stibnite Sb2S3 (space group Pnma), Hf on Sb's site, on the 4c site with 5 S neighbours at a mean 2.70 Å | hybrid DFT (HSE06) | shortest Hf–S separation, defect charge +1 2.48 Å | magnitude of the Hf displacement from its lattice site for defect charge +1 0.13 Å | shortest Hf–S separation, defect charge -1 2.59 Å | magnitude of the Hf displacement from its lattice site for defect charge -1 0.32 Å